{"compound": "monoclinic BiSb7Te12", "space_group": "No. 12", "system": "bismuth vacancy (VBi), Δμ at the growth limit of lowest defect ΔH_f", "method": "r2SCAN+rVV10 with HSE06 band edges", "defect formation energy of the +1 charge state for E_F at the valence band edge [eV]": 1.05, "defect formation energy of the 0 charge state for E_F at the valence band edge [eV]": 0.55, "defect formation energy of the -1 charge state for E_F at the valence band edge [eV]": 0.55, "defect formation energy of the -2 charge state for E_F at the valence band edge [eV]": 0.55, "defect formation energy of the -3 charge state for E_F at the valence band edge [eV]": 0.56}
{"compound": "monoclinic Nb2O2(Se2O5)(SeO3)2", "space_group": "No. 7", "system": "fluorine on the oxygen site (FO), Wyck. 2a, frac. coords. 0.59 0.1 0.33, most defect-favoring growth limit", "method": "r2SCAN with HSE06 band edges", "defect formation energy of the +1 charge state for E_F at the valence band edge [eV]": -1.39, "defect formation energy of the 0 charge state for E_F at the valence band edge [eV]": 1.60, "defect formation energy of the -1 charge state for E_F at the valence band edge [eV]": 4.02}
{"compound": "orthorhombic ordered CdTe0.75S0.25", "space_group": "No. 25", "system": "antisite sulfur on the tellurium sublattice (STe), 2g (0, 0.26, 0.77), in the defect's most favourable growth limit", "method": "r2SCAN+rVV10 with HSE06 band edges", "defect formation energy of the 0 charge state for E_F at the valence band edge [eV]": 0.12}
{"compound": "trigonal copper scandium sulfide (CuScS2)", "space_group": "No. 156", "system": "magnesium on the copper site (MgCu), Δμ at the growth limit of lowest defect ΔH_f", "method": "r2SCAN with HSE06 band edges", "defect formation energy of the +1 charge state for E_F at the valence band edge [eV]": 0.00, "defect formation energy of the 0 charge state for E_F at the valence band edge [eV]": 1.86}
{"compound": "cubic yttrium gold antimonide (Y3Au3Sb4)", "space_group": "No. 220", "system": "yttrium vacancy (VY), Δμ at the growth limit of lowest defect ΔH_f", "method": "r2SCAN with HSE06 band edges", "remark": "further charges may be stable", "defect formation energy of the 0 charge state for E_F at the valence band edge [eV]": 1.72, "defect formation energy of the -1 charge state for E_F at the valence band edge [eV]": 1.86, "defect formation energy of the -2 charge state for E_F at the valence band edge [eV]": 2.63, "defect formation energy of the -3 charge state for E_F at the valence band edge [eV]": 2.93}
{"compound": "Ga4SiO8", "space_group": "C2/m", "system": "Sn on Ga's site, site 4i at 0.24 0 0.64, in the growth that favours it most", "method": "r2SCAN with HSE06 band edges", "remark": "further charges may be stable", "defect formation energy of the +1 charge state for E_F at the valence band edge [eV]": -2.38, "defect formation energy of the -1 charge state for E_F at the valence band edge [eV]": 7.01}
{"compound": "tetragonal strontium magnesium titanium nitride (SrMg3TiN4)", "space_group": "No. 88", "system": "lanthanum on the strontium site (LaSr), Δμ at the growth limit of lowest defect ΔH_f", "method": "r2SCAN with HSE06 band edges", "remark": "further charges may be stable", "defect formation energy of the +1 charge state for E_F at the valence band edge [eV]": -2.38, "defect formation energy of the -1 charge state for E_F at the valence band edge [eV]": 4.22, "defect formation energy of the -2 charge state for E_F at the valence band edge [eV]": 7.80, "defect formation energy of the -3 charge state for E_F at the valence band edge [eV]": 11.62}
{"compound": "rhombohedral CuGeAsS", "space_group": "No. 160", "system": "antisite sulfur on the arsenic sublattice (SAs), Δμ at the growth limit of lowest defect ΔH_f", "method": "r2SCAN with HSE06 band edges", "remark": "further charges may be stable", "defect formation energy of the +1 charge state for E_F at the valence band edge [eV]": 0.91, "defect formation energy of the -1 charge state for E_F at the valence band edge [eV]": 2.04}
{"compound": "BiMg2O2(PO4)", "space_group": "Pnma", "system": "interstitial O, in the growth that favours it most", "method": "r2SCAN with HSE06 band edges", "remark": "further charges may be stable", "defect formation energy of the +1 charge state for E_F at the valence band edge [eV]": 1.81, "defect formation energy of the 0 charge state for E_F at the valence band edge [eV]": 2.85, "defect formation energy of the -1 charge state for E_F at the valence band edge [eV]": 5.73, "defect formation energy of the -2 charge state for E_F at the valence band edge [eV]": 7.93}
{"compound": "Li3HoSb2", "space_group": "P-3m1", "system": "C on Sb's site, in the growth that favours it most", "method": "r2SCAN with HSE06 band edges", "defect formation energy of the 0 charge state for E_F at the valence band edge [eV]": 1.77, "defect formation energy of the -1 charge state for E_F at the valence band edge [eV]": 1.77}
{"compound": "tetragonal magnesium arsenide (MgAs2)", "space_group": "No. 98", "system": "nitrogen on the arsenic site (NAs), Δμ at the growth limit of lowest defect ΔH_f", "method": "r2SCAN with HSE06 band edges", "defect formation energy of the 0 charge state for E_F at the valence band edge [eV]": 2.21, "defect formation energy of the -1 charge state for E_F at the valence band edge [eV]": 4.18, "defect formation energy of the -2 charge state for E_F at the valence band edge [eV]": 5.47}
{"compound": "tetragonal SrTe3O8", "space_group": "No. 84", "system": "nitrogen on the oxygen site (NO), Wyckoff site 4j, x = 0.32, y = 0.95, z = 0, optimal growth conditions for forming the defect", "method": "r2SCAN with HSE06 band edges", "remark": "further charges may be stable", "defect formation energy of the +3 charge state for E_F at the valence band edge [eV]": 0.87, "defect formation energy of the +2 charge state for E_F at the valence band edge [eV]": 2.35, "defect formation energy of the +1 charge state for E_F at the valence band edge [eV]": 3.14, "defect formation energy of the 0 charge state for E_F at the valence band edge [eV]": 4.19, "defect formation energy of the -1 charge state for E_F at the valence band edge [eV]": 5.57}